Simulation summary

mBEEF run on Ac2HfN2Se2 [#139], fixed Ac2HfN2S2 cell finished: median optical transition energy = 6.106 eV
Hartree-Fock run on Na4Y2ScInS8 [#12], (100) plane strained biaxially by +3%, remaining dimensions unchanged finished: median optical transition energy = 13.55 eV
PBEsol run on BiTaO4 [#52] finished: median optical transition energy = 5.872 eV
r2SCAN run on K2SnSeTe [#11] finished: median optical transition energy = 3.521 eV
PBEsol run on Mg3BN3 [#123] finished: median optical transition energy = 6.261 eV
N12 run on PdTeO3 [#11], +1% equibiaxial strain in (001) finished: median optical transition energy = 4.546 eV
r2SCAN run on ordered Cd0.25Mg0.75Se [#25] finished: median optical transition energy = 6.380 eV
mTASK run on ZnTe [P42/mnm], +4.5% shear strain between [110] and [001] finished: median optical transition energy = 5.803 eV
HSE06+BSE run on MgHfPb2O6 [#216] finished: median optical transition energy = 5.893 eV
PBEsol run on BaGe2O3 [#15], at 2 GPa finished: median optical transition energy = 5.282 eV
G0W0+BSE run on Li2BaSiO4 [#121], -1% equibiaxial strain in (100) finished: median optical transition energy = 10.80 eV
HSE06 run on ordered Sc0.25Al0.75N [#38], C2 atomic arrangement finished: median optical transition energy = 9.062 eV, ΔE vs. Amm2 order = 0.000 meV per atom